First-principles data

PBE+D3(BJ) run on 1T-HfS2 in P-3m1, under -1% of biaxial strain in the (0001) plane finished: unit-cell parameter a = 3.569 Å, c lattice constant = 5.768 Å; vs experimental value: unstrained HfS2 (P-3m1): a = 3.635, c = 5.856 Å
r2SCAN meta-GGA run on GaAl5P3As3 in P3m1, neutral P-on-Ga antisite, 48-atom cell, from the pure elements finished: defect formation enthalpy ΔHf = 2.9 eV
r2SCAN+D3(BJ) run on Mg2SeTe in P-6m2 finished: calculated band gap Eg = 1.8 eV
DFT (PBEsol) run on CoPtSi2, (010)-oriented film, thickness ≈ 12 Å, indices referred to the ordered cell finished: DOS within ~0.2 eV of EF = 0.309 states/eV per atom
PET-OMAD-S+D3(BJ) (machine-learned potential) run on Sb4S3Te3 in P1 finished: average volume per atom = 26 A^3/atom
DFT (PBE) run on Mg4SnGeSi2N8 in P1 finished: average volume per atom = 12 A^3/atom
MACE-MPA-0 (machine-learned potential) run on PdAu in Pm-3m finished: heat of formation = -0.1 eV/atom
PBE+D3(BJ) run on chalcopyrite silver indium selenide, neutral vacancy on the silver sublattice, 32-atom supercell, referenced to the pure elements (remark: doubtful: it includes the strain energy of another functional's geometry) finished: defect formation enthalpy ΔHf = 0.7 eV